With HSE06 (partly with r2SCAN force constants) + T-matrix and Boltzmann transport, we obtain for V on Si's site in 4H-SiC [P63mc] (4H polytype, quasi-cubic (k) Si site, charge -1, 2 unpaired electrons, no free-carrier scattering, 1e20 defects/cm³, averaged over directions) (remark: the same calculation in r2SCAN missed its lab check on dopants that give free carriers; leaves out scattering by the defect's spin or reorientation; from a small supercell, whose images affect the defect strongly) a lattice thermal conductivity at 300 K (with only the defect's mass change) of 332 W/(m K).